Calculated properties

HSE06 predicts that the Mg_B-Mg_B complex in cubic BN [F4̄3m] (charge -1, spin 1/2, about C2v symmetry, nucleus: N with 4 B at 1.55 to 1.57 Å, 5.15 Å from the atom with the most spin, mean of 2 alike) has a principal component of A(¹⁴N) with the smallest absolute value of 0.63 MHz, a principal component of A(¹⁴N) with the second-largest magnitude of 0.66 MHz, a largest-magnitude principal value of the ¹⁴N hyperfine tensor of 3.00 MHz and a core-polarization correction to the ¹⁴N Fermi-contact hyperfine coupling of -0.72 MHz.
HSE06 gives the V_Al-Ga_Al complex in AlN (charge 0, spin 3/2, about Cs symmetry, nucleus: N with 3 Al at 1.86 Å, 3.37 Å from the atom with the most spin) a principal component of A(¹⁴N) with the smallest absolute value of 1.40 MHz, a principal component of A(¹⁴N) with the second-largest magnitude of 1.43 MHz, a largest-magnitude principal value of the ¹⁴N hyperfine tensor of 28.0 MHz and a core-polarization correction to the ¹⁴N Fermi-contact hyperfine coupling of -9.01 MHz.
HSE06 gives Fe on Ga's site next to interstitial Li in wurtzite GaN [P63mc] (charge 0, spin 2, about Cs symmetry, nucleus: N with 1 Li at 1.89 Å, 3 Ga at 1.93 to 1.97 Å and 1 Fe at 2.15 Å, 2.15 Å from the atom with the most spin, mean of 2 alike) a principal component of A(¹⁴N) with the smallest absolute value of 2.69 MHz, a principal component of A(¹⁴N) with the second-largest magnitude of 3.15 MHz, a largest-magnitude principal value of the ¹⁴N hyperfine tensor of 4.89 MHz and a core-polarization correction to the ¹⁴N Fermi-contact hyperfine coupling of -0.43 MHz.